crystal & symmetry & case & functional & remark & lattice thermal conductivity at 300 K (free paths limited by boundaries to 20 nm) [W/(m K)] & lattice thermal conductivity at 300 K (free paths limited by boundaries to 100 nm) [W/(m K)] & lattice thermal conductivity at 300 K (free paths limited by boundaries to 1000 nm) [W/(m K)] \\
\hline
4H-SiC & P6$_3$mc, No. 186 & fluorine-for-carbon substitution, 4H phase, F displaced from the C h site on relaxation, -1 charge state, 1×10²⁰ defects per cm³, without scattering by free carriers, isotropic average & HSE06 (partly with r2SCAN force constants) + T-matrix and Boltzmann transport & the same calculation in r2SCAN missed its lab check on dopants that give free carriers; the defect's scattering is probably a little low; from a small supercell, whose images affect the defect strongly & 23.3 & 45.0 & 75.5 \\